Calculated properties

r2SCAN meta-GGA run on ScHfPd2 (Fm-3m) finished: K_0 = 141 GPa
r2SCAN meta-GGA run on TiP-type ZrAs finished: K_0 = 126 GPa
r2SCAN meta-GGA run on Ta6WMo5 (Immm, No. 71) finished: K_0 = 244 GPa
r²SCAN+U run on Cs2LiMnO4 (Cmc21) finished: K_0 = 33 GPa
r2SCAN meta-GGA run on Ho2In (P6_3/mmc, No. 194) finished: K_0 = 60 GPa
r2SCAN meta-GGA run on Ti4RhN2 (Cmcm) finished: K_0 = 222 GPa
r2SCAN meta-GGA run on Ca2LaAu3 (Cmmm) finished: K_0 = 61 GPa
r2SCAN meta-GGA run on Ba2AuIn3 (Cm, No. 8) finished: K_0 = 37 GPa
r²SCAN+rVV10 run on Ag2MgSiSe4 (I-42m) finished: K_0 = 57 GPa
r2SCAN meta-GGA run on ZrPdP (Pnma, No. 62) finished: K_0 = 176 GPa
r²SCAN+rVV10 run on Sr4HfP4 (P-43n, No. 218) finished: K_0 = 50 GPa
r2SCAN meta-GGA run on Sc6Ni5Rh (Cmmm) finished: K_0 = 121 GPa
r²SCAN+U run on Ca2Fe3Sb(PO4)6 (R3) finished: K_0 = 108 GPa
r²SCAN+rVV10 run on SiCl2 (Pnma, No. 62) finished: K_0 = 12 GPa
r2SCAN meta-GGA run on Mn3Zn (P4/mmm) finished: K_0 = 86 GPa
r²SCAN+U run on λ-MnO2 finished: K_0 = 112 GPa [experiment: MnO2 (phase not stated): bulk modulus 340 GPa (polycrystal, adiabatic, Birch-Murnaghan fit, initial density 4.31 g/cm3, shock-wave Hugoniot)]
r2SCAN meta-GGA run on Tl2U3O8(IO3)4 (P-1, No. 2) finished: K_0 = 24 GPa
r2SCAN meta-GGA run on SrCaPtAg (Amm2, No. 38) finished: K_0 = 48 GPa
r²SCAN+rVV10 run on Ag(PF6)2 (P-1, No. 2) finished: K_0 = 24 GPa
r2SCAN meta-GGA run on Ba2Ag4Zn3Al (P-4m2, No. 115) finished: K_0 = 52 GPa
r2SCAN meta-GGA run on PtSi3P2 (P1, No. 1) finished: K_0 = 134 GPa
r2SCAN meta-GGA run on PdPt12In3 (P4/mmm) finished: K_0 = 226 GPa
r2SCAN meta-GGA run on Y6Pt2C (P2_1/c, No. 14) finished: K_0 = 66 GPa
r2SCAN meta-GGA run on Sc2Hf (C2/m, No. 12) finished: K_0 = 71 GPa